Calculated properties

formula & symmetry & functional & result \\
\hline
LaPdPtIn2 & P4/nmm, #129 & r2SCAN meta-GGA & states at the Fermi level per eV per atom of its element (La 5d) 0.94; states at the Fermi level per eV per atom of its element (La 4f) 0.11; states at the Fermi level per eV per atom of its element (Pd 4d) 0.26; states at the Fermi level per eV per atom of its element (Pt 5d) 0.25; states at the Fermi level per eV per atom of its element (In 5s) 0.067; states at the Fermi level per eV per atom of its element (In 5p) 0.63 \\
La2Mg4IrAu & Amm2, #38 & r2SCAN meta-GGA & states at the Fermi level per eV per atom of its element (La 5d) 0.96; states at the Fermi level per eV per atom of its element (La 4f) 0.11; states at the Fermi level per eV per atom of its element (Ir 5d) 0.32; states at the Fermi level per eV per atom of its element (Au 5d) 0.041 \\
Cr9CoB6 & I4/m & r2SCAN meta-GGA & states at the Fermi level per eV per atom of its element (Cr 3d) 0.83; states at the Fermi level per eV per atom of its element (Co 3d) 0.46; states at the Fermi level per eV per atom of its element (B 2p) 0.084 \\
Y3ScIn & Cmcm, #63 & r2SCAN meta-GGA & states at the Fermi level per eV per atom of its element (Y 4d) 0.88; states at the Fermi level per eV per atom of its element (Sc 3d) 0.66; states at the Fermi level per eV per atom of its element (In 5s) 0.016; states at the Fermi level per eV per atom of its element (In 5p) 0.25 \\
ordered MgGa0.5Al0.5 & P21/m, #11 & r2SCAN meta-GGA & states at the Fermi level per eV per atom of its element (Ga 4s) 0.032; states at the Fermi level per eV per atom of its element (Ga 4p) 0.43; states at the Fermi level per eV per atom of its element (Al 3p) 0.45 \\
SrYPt10 & Pmmm & r2SCAN meta-GGA & states at the Fermi level per eV per atom of its element (Sr 4d) 0.13; states at the Fermi level per eV per atom of its element (Y 4d) 0.20; states at the Fermi level per eV per atom of its element (Pt 5d) 0.65 \\
Ti5RuZn4 & P4/mmm, #123 & r2SCAN meta-GGA & states at the Fermi level per eV per atom of its element (Ti 3d) 0.53; states at the Fermi level per eV per atom of its element (Ru 4d) 0.098; states at the Fermi level per eV per atom of its element (Zn 3d) 0.007 \\
BaRhBiSb & P4/nmm, #129 & r2SCAN+rVV10 & states at the Fermi level per eV per atom of its element (Ba 5d) 0.62; states at the Fermi level per eV per atom of its element (Rh 4d) 1.05; states at the Fermi level per eV per atom of its element (Bi 6s) 0.018; states at the Fermi level per eV per atom of its element (Bi 6p) 0.44; states at the Fermi level per eV per atom of its element (Sb 5s) 0.009; states at the Fermi level per eV per atom of its element (Sb 5p) 0.57 \\
Gd3Cu2Ge4 & C2/m, #12 & r2SCAN meta-GGA & states at the Fermi level per eV per atom of its element (Gd 5d) 0.52; states at the Fermi level per eV per atom of its element (Gd 4f) 0.021; states at the Fermi level per eV per atom of its element (Cu 3d) 0.069; states at the Fermi level per eV per atom of its element (Ge 4s) 0.021; states at the Fermi level per eV per atom of its element (Ge 4p) 0.14 \\
Y3MgAg & Cmcm, #63 & r2SCAN meta-GGA & states at the Fermi level per eV per atom of its element (Y 4d) 1.10; states at the Fermi level per eV per atom of its element (Ag 4d) 0.083 \\
Sr2Pd4Sn3 & Cmce, #64 & r2SCAN meta-GGA & states at the Fermi level per eV per atom of its element (Sr 4d) 0.36; states at the Fermi level per eV per atom of its element (Pd 4d) 0.24; states at the Fermi level per eV per atom of its element (Sn 5s) 0.064; states at the Fermi level per eV per atom of its element (Sn 5p) 0.53 \\
FeCo2Ni & Cmme, #67 & r2SCAN meta-GGA & states at the Fermi level per eV per atom of its element (Fe 3d) 0.34; states at the Fermi level per eV per atom of its element (Co 3d) 0.53; states at the Fermi level per eV per atom of its element (Ni 3d) 0.41 \\
YSc2HfN4 & P2/m, #10 & r2SCAN meta-GGA & states at the Fermi level per eV per atom of its element (Y 4d) 0.17; states at the Fermi level per eV per atom of its element (Sc 3d) 0.24; states at the Fermi level per eV per atom of its element (Hf 5d) 0.28; states at the Fermi level per eV per atom of its element (N 2p) 0.051 \\
Cs2AgCrS4 & Fddd, #70 & r2SCAN+rVV10 & states at the Fermi level per eV per atom of its element (Ag 4d) 0.11; states at the Fermi level per eV per atom of its element (Cr 3d) 1.89; states at the Fermi level per eV per atom of its element (S 3p) 0.52 \\
Pd6Zn2Bi & C2/m, #12 & r2SCAN meta-GGA & states at the Fermi level per eV per atom of its element (Pd 4d) 0.45; states at the Fermi level per eV per atom of its element (Zn 3d) 0.009; states at the Fermi level per eV per atom of its element (Bi 6s) 0.096; states at the Fermi level per eV per atom of its element (Bi 6p) 0.77 \\
NpOSe & P4/nmm & r2SCAN meta-GGA & states at the Fermi level per eV per atom of its element (Np 6d) 0.020; states at the Fermi level per eV per atom of its element (Np 5f) 0.13; states at the Fermi level per eV per atom of its element (O 2p) 0.003; states at the Fermi level per eV per atom of its element (Se 4p) 0.022 \\
Ca3ZnIn3 & C2/m, #12 & r2SCAN meta-GGA & states at the Fermi level per eV per atom of its element (Ca 3d) 0.42; states at the Fermi level per eV per atom of its element (Zn 3d) 0.010; states at the Fermi level per eV per atom of its element (In 5s) 0.032; states at the Fermi level per eV per atom of its element (In 5p) 0.69 \\
Na2MnTe3 & C2/m, #12 & r2SCAN+rVV10 & states at the Fermi level per eV per atom of its element (Mn 3d) 0.13; states at the Fermi level per eV per atom of its element (Te 5s) 0.008; states at the Fermi level per eV per atom of its element (Te 5p) 0.34 \\
Ca3Au2Sb & P-3m1, #164 & r2SCAN meta-GGA & states at the Fermi level per eV per atom of its element (Ca 3d) 0.24; states at the Fermi level per eV per atom of its element (Au 5d) 0.024; states at the Fermi level per eV per atom of its element (Sb 5s) 0.009; states at the Fermi level per eV per atom of its element (Sb 5p) 0.10 \\
Au4ZnGa & Cmc21, #36 & r2SCAN meta-GGA & states at the Fermi level per eV per atom of its element (Au 5d) 0.064; states at the Fermi level per eV per atom of its element (Zn 3d) 0.006; states at the Fermi level per eV per atom of its element (Ga 4s) 0.076; states at the Fermi level per eV per atom of its element (Ga 4p) 0.35 \\
Sc3VRu4 & P4/mmm & r2SCAN meta-GGA & states at the Fermi level per eV per atom of its element (Sc 3d) 0.27; states at the Fermi level per eV per atom of its element (V 3d) 0.37; states at the Fermi level per eV per atom of its element (Ru 4d) 0.30 \\
BaZr2Se4 & Cmcm, #63 & r2SCAN+rVV10 & states at the Fermi level per eV per atom of its element (Ba 5d) 0.057; states at the Fermi level per eV per atom of its element (Zr 4d) 1.10; states at the Fermi level per eV per atom of its element (Se 4p) 0.071 \\
K3U2TiS6 & C2/m & r2SCAN meta-GGA & states at the Fermi level per eV per atom of its element (U 6d) 0.16; states at the Fermi level per eV per atom of its element (U 5f) 0.69; states at the Fermi level per eV per atom of its element (Ti 3d) 0.96; states at the Fermi level per eV per atom of its element (S 3p) 0.049 \\
La4PtPS2 & P2/m, #10 & r2SCAN+rVV10 & states at the Fermi level per eV per atom of its element (La 5d) 1.01; states at the Fermi level per eV per atom of its element (La 4f) 0.084; states at the Fermi level per eV per atom of its element (Pt 5d) 0.14; states at the Fermi level per eV per atom of its element (P 3p) 0.084; states at the Fermi level per eV per atom of its element (S 3p) 0.044 \\